Calculations on rhombohedral N<sub>2</sub>Ti<sub>4</sub>Zr in R-3m with DFT (r2SCAN) yield an ω<sub>p</sub> of 2.76 eV, a root mean square (RMS) electron velocity on the Fermi surface of 2.07 ×10⁵ m/s, a λ × ρ<sub>0</sub> of 15.0 ×10⁻¹⁶ Ω m², a smallest principal plasma frequency of 1.33 eV, a largest principal plasma frequency of 3.25 eV and a ρλ along the most favorable axis of 11.0 ×10⁻¹⁶ Ω m².
With DFT (r2SCAN), we obtain for orthorhombic Cu<sub>3</sub>Ga<sub>2</sub>La in Cmmm an ω<sub>p</sub> of 5.28 eV, a root mean square (RMS) electron velocity on the Fermi surface of 6.77 ×10⁵ m/s, a λ × ρ<sub>0</sub> of 12.5 ×10⁻¹⁶ Ω m², a smallest principal plasma frequency of 4.92 eV, a largest principal plasma frequency of 5.90 eV and a ρλ along the most favorable axis of 10.1 ×10⁻¹⁶ Ω m².
Calculations on monoclinic La<sub>2</sub>RuZn<sub>2</sub> in C2/m with DFT (r2SCAN) yield an ω<sub>p</sub> of 2.64 eV, a root mean square (RMS) electron velocity on the Fermi surface of 3.08 ×10⁵ m/s, a λ × ρ<sub>0</sub> of 23.3 ×10⁻¹⁶ Ω m², a smallest principal plasma frequency of 2.24 eV, a largest principal plasma frequency of 3.13 eV and a ρλ along the most favorable axis of 17.5 ×10⁻¹⁶ Ω m².
Calculations on trigonal BaIn<sub>2</sub>MgZn<sub>2</sub> in P-3m1 with DFT (r2SCAN) yield an ω<sub>p</sub> of 4.47 eV, a root mean square (RMS) electron velocity on the Fermi surface of 6.81 ×10⁵ m/s, a λ × ρ<sub>0</sub> of 17.8 ×10⁻¹⁶ Ω m², a smallest principal plasma frequency of 3.82 eV, a largest principal plasma frequency of 4.76 eV and a ρλ along the most favorable axis of 16.4 ×10⁻¹⁶ Ω m².
With DFT (r2SCAN), we obtain for orthorhombic InNi<sub>2</sub>Sn<sub>2</sub> in Pmmn an ω<sub>p</sub> of 4.79 eV, a root mean square (RMS) electron velocity on the Fermi surface of 7.34 ×10⁵ m/s, a λ × ρ<sub>0</sub> of 17.3 ×10⁻¹⁶ Ω m², a smallest principal plasma frequency of 3.45 eV, a largest principal plasma frequency of 5.34 eV and a ρλ along the most favorable axis of 14.1 ×10⁻¹⁶ Ω m².
Calculations on orthorhombic CrInS<sub>3</sub>Zr in Cmcm with DFT (r2SCAN) yield an ω<sub>p</sub> of 1.23 eV, a root mean square (RMS) electron velocity on the Fermi surface of 2.19 ×10⁵ m/s, a λ × ρ<sub>0</sub> of 79.4 ×10⁻¹⁶ Ω m², a smallest principal plasma frequency of 0.84 eV, a largest principal plasma frequency of 1.46 eV and a ρλ along the most favorable axis of 59.1 ×10⁻¹⁶ Ω m².
Calculations on Y4Cu2ZnAl in R-3m with DFT (r2SCAN) yield an ω<sub>p</sub> of 3.22 eV, a root mean square (RMS) electron velocity on the Fermi surface of 3.73 ×10⁵ m/s, a λ × ρ<sub>0</sub> of 18.8 ×10⁻¹⁶ Ω m², a smallest principal plasma frequency of 3.20 eV, a largest principal plasma frequency of 3.26 eV and a ρλ along the most favorable axis of 18.7 ×10⁻¹⁶ Ω m².
With DFT (r2SCAN), we obtain for double perovskite IrO<sub>6</sub>Sr<sub>2</sub>Y in P2<sub>1</sub>/c an ω<sub>p</sub> of 1.58 eV, a root mean square (RMS) electron velocity on the Fermi surface of 1.96 ×10⁵ m/s, a λ × ρ<sub>0</sub> of 42.8 ×10⁻¹⁶ Ω m², a smallest principal plasma frequency of 1.42 eV, a largest principal plasma frequency of 1.71 eV and a ρλ along the most favorable axis of 37.1 ×10⁻¹⁶ Ω m².
With DFT (r2SCAN), we obtain for cubic AlCoNiV in F-43m an ω<sub>p</sub> of 3.32 eV, a root mean square (RMS) electron velocity on the Fermi surface of 2.44 ×10⁵ m/s, a λ × ρ<sub>0</sub> of 12.7 ×10⁻¹⁶ Ω m² and a charge-current spin polarization P<sub>j</sub> of 100 %.
With DFT (r2SCAN), we obtain for triclinic Ba<sub>3</sub>BiO<sub>9</sub>Pb<sub>2</sub> in P-1 an ω<sub>p</sub> of 2.85 eV, a root mean square (RMS) electron velocity on the Fermi surface of 8.69 ×10⁵ m/s, a λ × ρ<sub>0</sub> of 54.3 ×10⁻¹⁶ Ω m², a smallest principal plasma frequency of 2.64 eV, a largest principal plasma frequency of 3.01 eV and a ρλ along the most favorable axis of 49.3 ×10⁻¹⁶ Ω m².
With DFT (r2SCAN), we obtain for Fe5Pd2Pt5 in C2/m an ω<sub>p</sub> of 5.05 eV, a root mean square (RMS) electron velocity on the Fermi surface of 5.07 ×10⁵ m/s, a λ × ρ<sub>0</sub> of 12.5 ×10⁻¹⁶ Ω m², a smallest principal plasma frequency of 4.21 eV, a largest principal plasma frequency of 6.27 eV and a ρλ along the most favorable axis of 7.58 ×10⁻¹⁶ Ω m².
With DFT (r2SCAN), we obtain for hexagonal CuY<sub>8</sub> in P-62m an ω<sub>p</sub> of 1.58 eV, a root mean square (RMS) electron velocity on the Fermi surface of 2.71 ×10⁵ m/s, a λ × ρ<sub>0</sub> of 59.9 ×10⁻¹⁶ Ω m², a smallest principal plasma frequency of 1.20 eV, a largest principal plasma frequency of 2.14 eV and a ρλ along the most favorable axis of 34.6 ×10⁻¹⁶ Ω m².